HSE06 run on orthorhombic Ag₂ScF₅ (#71), external pressure of 6 GPa finished: lattice constant a = 3.989 Å, lattice constant b = 5.551 Å, lattice constant c = 9.935 Å, density = 5.369 g/cm³, mean distance to the nearest neighbour = 2.094 Å
r2SCAN run on orthorhombic VNb₅ (#65), external pressure of 7.5 GPa finished: calculated band gap = 0.00 eV
LDA run on trigonal In₂SnGeTe₆ (#157) finished: energy of mixing from InGeTe3 and InSnTe3 in the P-31m structure = 3.551 meV/atom
PBEsol run on Ge8SSe3Te4 (R-3m) finished: bulk modulus = 61 GPa
B3PW91 run on monoclinic CuSbTe (#15) (remark: doubtful) finished: calculated band gap = 0.64 eV
HSE06 run on triclinic Ga₇N₃Sb₃As (#1) finished: mean distance from Sb to its 4 nearest neighbours = 2.604 Å
LDA run on hexagonal Fe₃Sn₂Pb (#187) finished: density of states within about 0.2 eV of the Fermi level = 0.862 states/eV per atom, spin polarisation near the Fermi level = -24.83 %, largest spin moment on one atom = 2.199 μB
HSE06 run on Ti3Mo3IrAl (R3) finished: volume = 15.2 Å³/atom